First-principles data

[PET-OMat-S (machine-learned potential)] Sn2SiGe3 (No. 156), substitutional Sb on the Sn site (Sb_{Sn}) (next to 4 Ge), site fraction 1/8: substitution energy = 0.30 eV
[TPSS] rock-salt PbTe (Fm-3m), Sb substituting for Te, 1 in 16: substitution energy = 1.50 eV
[DFT (PBE)] ordered PtGe0.25Si0.75 (No. 6), substitutional Sb on the Si site (Sb_{Si}) (site 2 of 3), site fraction 1/12 (remark: doubtful: it includes the strain energy of another functional's geometry): substitution energy = 1.42 eV
[DFT-LDA] AuSbTe2 (R3m), Pb substituting for Au, 1 in 7 (remark: doubtful: it includes the strain energy of another functional's geometry): substitution energy = -0.35 eV
[PBE+D3] BAlP2 (No. 115), substitutional Zn on the Al site (Zn_{Al}), site fraction 1/8 (remark: doubtful: it includes the strain energy of another functional's geometry): substitution energy = 0.98 eV
[PBE+D3(BJ)] In2Ga2Se3Te (P3m1), Cd substituting for Ga (next to 1 In and 3 Se), 1 in 8 (remark: doubtful): substitution energy = 0.37 eV
[r2SCAN meta-GGA] libethenite HCu2PO5, substitutional Cl on the O site (Cl_{O}) (site 2 of 4), site fraction 1/20 (remark: doubtful: it includes the strain energy of another functional's geometry): substitution energy = 2.44 eV
[r2SCAN meta-GGA] GeSc2Sb2Te7 (No. 156), substitutional I on the Te site (I_{Te}) (site 3 of 7), site fraction 1/21 (remark: doubtful: it includes the strain energy of another functional's geometry): substitution energy = 0.00 eV
[DFT (PBEsol)] GaSbP6 (No. 160), substitutional Zn on the Ga site (Zn_{Ga}), biaxially strained by +2% in the ordered crystal's own (0001) plane, 1 out of 4: substitution energy = 0.20 eV
[DFT (PBE)] MoNb2TiN4 (No. 187), substitutional Sb on the Mo site (Sb_{Mo}), site fraction 1/4: substitution energy = 5.12 eV
[DFT (PBE)] zinc tin arsenide (No. 115), substitutional Bi on the Zn site (Bi_{Zn}), site fraction 1/8: substitution energy = 1.82 eV
[r2SCAN meta-GGA] Li6O2ClBr (P4/mmm), Mg substituting for Li (site 2 of 3), 1 in 18: substitution energy = 2.54 eV